InSbSe3, sheet
functional: DFT (LDA)
remark: doubtful
ionisation energy: 5.89 eV